First-principles data

We ran PBEsol on NiRuY4 (I422) and found that its calculated band gap Eg is 0.00 eV.